{"formula": "GaAsSe2Te", "case": "sheet", "xc": "GGA-PBE", "remark": "doubtful", "conduction band minimum below the vacuum level [eV]": 5.27}